Crystal & Symmetry & System & Theory & Remark & Result \\
\hline
RhSbO$_4$ & P2$_1$/c & - & SevenNet-l3i5 (machine-learned potential) & without LO-TO splitting & highest-frequency Γ mode without LO–TO splitting 680 cm⁻¹ \\
MoNi$_2$Si$_2$(100) slab & P4/mbm & 10.1 Å thin film & DFT-HSE06 & - & workfunction 5.26 eV \\